## bare W(110) slab, HfCl4 adsorbed on a full inhibitor layer of benzenethiol (bound by PhSH → C6H5S* + ½ H2; 2.0 per nm²), 1.48 nm² surface unit cell
r2SCAN+rVV10 results
remark: not checked against measurements
molecular adsorption energy (negative if bound): -0.83 eV

## clean TiN(100), MoO2Cl2 adsorbed on a full inhibitor layer of iodoethane (bound by EtI → C2H5* + I*; 1.7 per nm²), less one molecule per cell,, 1.78 nm² surface unit cell
optB88-vdW//r2SCAN+rVV10 results
remark: not checked against measurements; its electronic state is in doubt; the inhibitors move aside, over an unknown barrier
molecular adsorption energy (negative if bound): -4.10 eV

## bare Ru(0001) slab, tetrakis(dimethylamido)hafnium adsorbed on a full inhibitor layer of 1-hexene (bound by BuCHCH2 → C6H11* + ½ H2; 4.4 per nm²), 1.57 nm² surface unit cell
r2SCAN+rVV10 results
remark: not checked against measurements
molecular adsorption energy (negative if bound): -0.73 eV

## methylated amorphous SiO2 (a model of SiOCH), with 2.8 Si-CH3 and 1.4 OH per nm², bis(1-dimethylamino-2-propoxo)copper adsorbed on a full inhibitor layer of (dimethylamino)trimethylsilane (bound by SiMe3(NMe2) + H* → SiC3H9* + C2H7N; 0.7 per nm²), 1.45 nm² cell
HSE06-D3(BJ)//r2SCAN+rVV10 results
remark: not checked against measurements; one patch of a glass that a learned potential made; the slab may have a lower form
molecular adsorption energy (negative if bound): -0.98 eV

## bare Co(0001) slab, MoO2Cl2 adsorbed on a full inhibitor layer of butylphosphonic acid (bound by BuPO3H2 → PC4H10O3* + ½ H2; 5.4 per nm²), 1.47 nm² surface unit cell
optB88-vdW//r2SCAN+rVV10 results
remark: not checked against measurements
molecular adsorption energy (negative if bound): -0.50 eV

## amorphous Al2O3 with 7.2 F per nm², HfCl4 adsorbed on a full inhibitor layer of (dimethylamino)trimethylsilane (bound by SiMe3(NMe2) → SiMe3(NMe2)*; 0.9 per nm²), 1.11 nm² cell
optB88-vdW//r2SCAN+rVV10 results
remark: not checked against measurements; includes a rearrangement of the surface; one patch of a glass that a learned potential made; the slab has a lower form
molecular adsorption energy (negative if bound): -1.41 eV

## F-terminated amorphous HfO2 (6.7 F nm⁻²), MoO2Cl2 adsorbed on a full inhibitor layer of (dimethylamino)trimethylsilane (bound by SiMe3(NMe2) + F* → C2H6N* + SiC3H9F; 2.5 per nm²), less one molecule per cell,, 1.19 nm² surface unit cell
rev-vdW-DF2//r2SCAN+rVV10 results
remark: not checked against measurements; one patch of a glass that a learned potential made; the slab has a lower form
molecular adsorption energy (negative if bound): -1.07 eV

## bare Mo(110) slab, MoCl5 adsorbed on a full inhibitor layer of CF3C2H4SH (bound by CF3C2H4SH → C3H4SF3* + ½ H2; 5.9 per nm²), 1.54 nm² surface unit cell
rev-vdW-DF2//r2SCAN+rVV10 results
remark: not checked against measurements
molecular adsorption energy (negative if bound): -0.38 eV

## Si(100)-(2×1), with one OH and one H on each dimer, and every OH on the same side of the row, MoCl5 adsorbed on a full inhibitor layer of (dimethylamino)trimethylsilane (bound by SiMe3(NMe2) + H* → SiC3H9* + C2H7N; 3.4 per nm²), 1.18 nm² cell
rev-vdW-DF2//r2SCAN+rVV10 results
remark: not checked against measurements
molecular adsorption energy (negative if bound): -0.61 eV

## bare cubic-phase TaN(100) with a distortion, (ethylcyclopentadienyl)(pyrrolyl)ruthenium adsorbed, 1.54 nm² surface unit cell
rev-vdW-DF2//r2SCAN+rVV10 results
remark: not checked against measurements; a structure isn't fully relaxed; its electronic state is in doubt; the adsorbed molecule has a nearly broken bond; the ideal slab's distortion is peculiar to this cell
molecular adsorption energy (negative if bound): -2.93 eV

## AlN(0001), with NH2 on three in four of the top Al atoms and NH3 on the rest, carrying the product of Ru(PhEt)(Et-chd) → Ru(PhEt)* + Et-chd, H2 adsorbed, 1.00 nm² surface unit cell
optB88-vdW//r2SCAN+rVV10 results
remark: not checked against measurements; includes a rearrangement of the surface; the polar slab has an unscreened field; the precursor's own reaction is doubtful
molecular adsorption energy (negative if bound): -0.18 eV

## amorphous Si3N4 with 4.3 NH2 and 4.3 NH per 100 Å² of surface, bis(1-dimethylamino-2-propoxo)nickel adsorbed, 2.33 nm² surface unit cell
ωB97M-V//r2SCAN+rVV10 results
remark: not checked against measurements; a lower, reacted state exists; one patch of a glass that a learned potential made; the slab has a lower form
molecular adsorption energy (negative if bound): -1.31 eV

## native cobalt oxide, modelled as wurtzite CoO(0001) with 5.7 bridging OH/nm², tricarbonyl(trimethylenemethane)ruthenium adsorbed on a full inhibitor layer of ethanol (bound by EtOH + OH* → C2H5O* + H2O; 5.7 per nm²), less one molecule per cell,, 1.40 nm² surface unit cell
r2SCAN+rVV10 results
remark: not checked against measurements
molecular adsorption energy (negative if bound): -0.42 eV

## bare CoSi2(111), ending in a Si-Co-Si trilayer, HfCl4 adsorbed on a full inhibitor layer of aniline (bound by aniline → C6H6N* + H*; 3.6 per nm²), 1.10 nm² cell
r2SCAN+rVV10 results
remark: not checked against measurements
molecular adsorption energy (negative if bound): -0.70 eV

## bare Cu(111) slab, dicobalt hexacarbonyl tert-butylacetylene adsorbed on a full inhibitor layer of aniline (bound by aniline → C6H6N* + ½ H2; 5.4 per nm²), less one molecule per cell,, 1.48 nm² surface unit cell
rev-vdW-DF2//r2SCAN+rVV10 results
remark: not checked against measurements
molecular adsorption energy (negative if bound): -0.74 eV

## amorphous MoO3 with an OH density of 4.1 nm⁻², as a model of native Mo oxide, tetrakis(dimethylamido)hafnium adsorbed on a full inhibitor layer of pyridine (bound by pyridine → C5H4N* + H*; 2.0 per nm²), 1.46 nm² surface unit cell
optB88-vdW//r2SCAN+rVV10 results
remark: not checked against measurements; one patch of a glass that a learned potential made
molecular adsorption energy (negative if bound): -1.32 eV